DFT results

TbNi(SO4)(OH)3 [Pnma] was studied in r²SCAN+U, where its number of 5d electrons per terbium atom in filled states equals 1.1, its mean energy of the filled terbium 5d states measured from the valence band edge equals -4.02 eV, its number of 3d electrons per nickel atom in filled states equals 8.2, its mean energy of the filled nickel 3d states measured from the valence band edge equals -2.25 eV, its number of 1s electrons per hydrogen atom in filled states equals 0.3 and its mean energy of the filled hydrogen 1s states measured from the valence band edge equals -6.12 eV. Within DFT (r2SCAN), MgGaAlO4 [Imma] is found to have a number of 4s electrons per gallium atom in filled states of 0.5, a mean energy of the filled gallium 4s states measured from the valence band edge of -5.60 eV, a number of 4p electrons per gallium atom in filled states of 0.8, a mean energy of the filled gallium 4p states measured from the valence band edge of -3.47 eV, a number of 3p electrons per aluminum atom in filled states of 0.7 and a mean energy of the filled aluminum 3p states measured from the valence band edge of -3.50 eV. Ra2UO3N [Immm] was studied in DFT (r2SCAN), where its number of 6d electrons per uranium atom in filled states equals 1.8, its mean energy of the filled uranium 6d states measured from the valence band edge equals -4.28 eV, its number of 5f electrons per uranium atom in filled states equals 2.8, its mean energy of the filled uranium 5f states measured from the valence band edge equals -1.74 eV, its number of 2p electrons per oxygen atom in filled states equals 5.0 and its mean energy of the filled oxygen 2p states measured from the valence band edge equals -3.70 eV. Within r²SCAN+rVV10, C16H8Cl2N2O2S2 [P-1] is found to have a number of 2p electrons per carbon atom in filled states of 2.5, a mean energy of the filled carbon 2p states measured from the valence band edge of -6.06 eV, a number of 1s electrons per hydrogen atom in filled states of 0.6, a mean energy of the filled hydrogen 1s states measured from the valence band edge of -7.23 eV, a number of 2p electrons per oxygen atom in filled states of 4.6 and a mean energy of the filled oxygen 2p states measured from the valence band edge of -4.62 eV. Within DFT (r2SCAN), BaNi6Ga12 [R-3m] is found to have a number of 4p electrons per gallium atom in filled states of 2.2 and a centre of gravity of the occupied Ga 4p states with respect to the Fermi energy of -4.16 eV. Within DFT (r2SCAN), Sc4MgRh [F-43m] is found to have a number of 3d electrons per scandium atom in filled states of 1.8, a centre of gravity of the occupied Sc 3d states with respect to the Fermi energy of -1.29 eV, a number of 4d electrons per rhodium atom in filled states of 8.5 and a centre of gravity of the occupied Rh 4d states with respect to the Fermi energy of -2.96 eV. ZrNi6Ge6 [P6/mmm] was studied in DFT (r2SCAN), where its number of 4d electrons per zirconium atom in filled states equals 3.3, its centre of gravity of the occupied Zr 4d states with respect to the Fermi energy equals -2.88 eV, its number of 3d electrons per nickel atom in filled states equals 8.9, its centre of gravity of the occupied Ni 3d states with respect to the Fermi energy equals -2.32 eV, its number of 4s electrons per germanium atom in filled states equals 1.4 and its centre of gravity of the occupied Ge 4s states with respect to the Fermi energy equals -9.41 eV. TaNbVMo [Imm2] was studied in DFT (r2SCAN), where its number of 5d electrons per tantalum atom in filled states equals 3.9, its centre of gravity of the occupied Ta 5d states with respect to the Fermi energy equals -2.03 eV, its number of 4d electrons per niobium atom in filled states equals 4.3, its centre of gravity of the occupied Nb 4d states with respect to the Fermi energy equals -1.93 eV, its number of 3d electrons per vanadium atom in filled states equals 3.8 and its centre of gravity of the occupied V 3d states with respect to the Fermi energy equals -1.34 eV.